At the r2SCAN on r2SCAN+rVV10 geometries level, an O atom (in ClMoO2; bonded to Mo; accepting an H bond from O; one of 2 alike) of the adsorbed product of the step O-H* + MoO2Cl2 → O-MoO2Cl* + HCl on 4H-SiC(0001) surface with one OH bonded to each topmost Si atom (θ = 1.02 nm⁻²) (remark: an idealized termination; the product may have lower forms) shows an atoms-in-molecules (AIM) charge on O in the ground state of -0.79 e.
At the rev-vdW-DF2//r2SCAN+rVV10 level, the etch step (*Si)2(*SiH)GeH + H(g) → (*Si)(*SiH)GeH2 + *Si• (H• breaking the Ge-Si back bond, from the Ge side) on Si0.5Ge0.5(100)-(2×1), with one H on each dimer atom (at a site where one Ge atom starts bonded to H at 1.54, Si at 2.40, Si at 2.41, Si at 2.44 Å, 1.22 nm² cell) (remark: not checked against measurements; one random arrangement of the alloy) shows a product energy with respect to the separated reactants of -0.98 eV.
According to rev-vdW-DF2, the band of the rock of NH2 bonded to Si (3 modes per cell) at the reacting site before the step N-H* + Hf(OMe)4 → N-Hf(OMe)3* + MeOH on NH2/NH-terminated β-Si3N4(0001) (6.0 NH2 nm⁻², 6.0 NH nm⁻²) (1.5 nm² per periodic cell) (remark: such values missed their lab check in r2SCAN+rVV10; less sure, as it couples to atoms that were held) has an intensity-weighted average harmonic wavenumber of 876 cm-1.
At the r2SCAN on r2SCAN+rVV10 geometries level, a surface Hf atom (bonded to 6 O, and to Cl of the adsorbate; 1.5 Å below the adsorbate-free surface's top heavy atom; one of 2 alike) beside reacted Si(nPr)Cl3 (split into C3H7Cl2Si (on Hf and O) and Cl (on Hf)) on hydroxylated monoclinic HfO2(-111), with 2.3 terminal OH and 2.3 bridging OH per nm² (coverage 0.76 per nm²) (remark: other products may be lower) shows an atoms-in-molecules (AIM) charge on Hf in the ground state of 2.62 e, an atoms-in-molecules (AIM) charge on Hf with the core vacancy present and its charge counted of 2.74 e and a range of initial-state Hf 4f7/2 core-level shifts among like atoms (max − min) of 0.06 eV.
At the DD-PBE0 on HSE06 geometries level, a Ge–vacancy defect pair (Ge_Si–V_Si) in diamond cubic Si (space group Fd-3m, No. 227) (charge -1, spin 3/2, about C3v symmetry, nucleus: Si with 4 Si at 2.36 to 2.37 Å, 6.54 Å from the atom with the most spin, mean of 3 alike) (remark: the ground state is unsure; the isotropic part lacks core polarization) shows a ²⁹Si isotropic hyperfine coupling constant of -5.96 MHz and an axial component b of the ²⁹Si hyperfine tensor (A∥ = a + 2b) of -1.26 MHz.
At the transition-state theory on rev-vdW-DF2//r2SCAN+rVV10 level, MoOF4 adsorbed on a full inhibitor layer of butanethiol (bound by BuSH → C4H9S* + ½ H2; 5.9 per nm²) on clean (110) surface of molybdenum (in-plane cell area 1.54 nm²) (remark: not checked against measurements; it binds more strongly between the inhibitors; rates may be too high at low temperature; the adsorbed precursor is ionized, so this holds only at about one per cell; with estimated vibrations) shows an Arrhenius parameter E_a of molecular desorption at 400 °C of 0.90 eV, a decadic logarithm of the molecular desorption rate constant in s⁻¹ at 250 °C of 7.3, a decadic logarithm of the molecular desorption rate constant in s⁻¹ at 400 °C of 9.2 and a decadic logarithm of the molecular desorption rate constant in s⁻¹ at 550 °C of 10.4.
At the r2SCAN+rVV10 level, wurtzite Al0.67Sc0.33N with Si on 6.25% of the cation sites and compensating vacancies on 2.08% of the cation sites (stress-free, one quasi-random Al28Sc16Si3N48 cell) shows a mean net Bader charge of Al of 2.49 e, a mean net Bader charge of Sc of 1.88 e, a mean net Bader charge of Si of 3.14 e and a mean net Bader charge of N of -2.28 e.
According to HSE06, Er on Zn's site in ZnInGaO4 (space group R3m) (with the pure elements as reservoirs) (remark: the guest's 4f shell is frozen; not checked against measurements) has a midgap formation energy of -5.27 eV, a preferred defect charge q with the electron chemical potential at mid-gap of 1 e and a charge-state +1 formation energy (E_F at the VB maximum) of -6.79 eV.
At the ωB97M-V//ωB97X-D3(BJ) level, the gas-phase dissociation CF3COMe → CH3C(O)CF2 + F (parent molecule: 1,1,1-trifluoroacetone) (remark: not checked against measurements) shows a BDE at 0 K of 4.93 eV.
At the r2SCAN level, an In atom (bonded to 5 O; 3.78 Å from the defect) at an O vacancy holding one H (charge -1; as H on metal; the missing O was bonded to 1 In and 2 Ga; nearest metals In at 1.6 Å, Ga at 1.7 Å, Ga at 2.0 Å, Zn at 3.4 Å and In at 3.8 Å) in non-crystalline In–Ga–Zn oxide with [In]:[Ga]:[Zn] = 1:2:1 (remark: not checked against measurements; a learned potential made the glass; metals trap two of the electrons, and in HSE06 such forms are almost never as stable as charge +1; without the cell's charged background, about 0.2 eV higher per unit of positive charge; with the core hole its sign may differ) shows an initial-state ΔBE(In 1s) vs. the In mean in the defect-free film of -0.08 eV and an In 1s BE shift (initial state only, same atom, defective minus pristine) of -0.20 eV.
According to r2SCAN + SOC, NiPdAs (space group P-62m) (r2SCAN structure) has a v_F (Fermi-surface average) of 4.11 ×10⁵ m/s.
According to r2SCAN+rVV10, the reaction O-H* + HfCp(OMe)3 → O-Hf(OMe)3* + CpH (HfCp(OMe)3 = (cyclopentadienyl)trimethoxohafnium) on amorphous Ta2O5 with 4.7×10¹⁴ OH/cm² (in-plane cell area 1.27 nm²) (remark: one patch of a glass that a learned potential made; the slab has a lower form) has a d_TS(H–C) of the bond formed in the reaction of 1.31 Å, a d_TS(Hf–O) of the bond formed in the reaction of 2.08 Å, a d_TS(O–H) of the bond cleaved in the reaction of 1.35 Å and a lower bound on ν_imag of the transition state of 901 cm-1.